Nb2Mn3Co (R-3m) / DFT-PBEsol / density of states within about 0.2 eV of the Fermi energy: 1.112 states/eV per atom
Ba4NiSbO8 (Cmmm) / BLYP / net magnetic moment μ: 0.08 μB/atom
RaSnF6 (R-3) / DFT-PBEsol / compression modulus: 35 GPa
Nb4Ta3Mo2 (P-3m1) / DFT-PBEsol / compression modulus: 210 GPa